r2SCAN+SOC gives p-type conduction in S3 Se1 W2 (P-6m2) (remark: The undoped crystal's own electrons and holes change the coefficient by 10 μV/K or more up to 10¹⁸ per cm³ at 900 K, and the second set's often at heavier doping and lower temperature too. Those values hang on the gap, and on giving electrons and holes the same relaxation time. r2SCAN usually makes a gap too narrow. HSE06 gives these bands a gap of 1.14 eV) a S at carrier concentration 1e+18 cm⁻³ and T = 600 K of 510 uV/K, a S at carrier concentration 1e+19 cm⁻³ and T = 600 K of 314 uV/K, a S at carrier concentration 1e+20 cm⁻³ and T = 600 K of 146 uV/K and a S at carrier concentration 1e+21 cm⁻³ and T = 600 K of 58 uV/K.